Computed values

At the optB88-vdW//rev-vdW-DF2 level, the splitting of surface-bound OH into hydrogen and oxygen adatoms on the (0001) face of ruthenium precovered with 5.9 iodine atoms per square nanometer (1.02 nm² cell) (remark: the same calculation in rev-vdW-DF2 missed its lab check on clean surfaces' barriers) shows an activation barrier from the adsorbed reactant of 1.31 eV, a reverse activation barrier from the separately adsorbed products of 1.48 eV and an energy of the transition state less that on the clean surface, both relative to the gas of 0.70 eV.
According to HSE06, V_O with 2 N substituting for 2 adjacent O, near the amorphous HfO₂/amorphous In₃GaZn₂O₈ interface (0.5 Å into the amorphous In3GaZn2O8 from interface 1) (remark: one site in one model) has a net spin moment (charge state +1) of 1 μB and a largest Hirshfeld spin of one atom, on N (charge state +1) of 0.79 μB.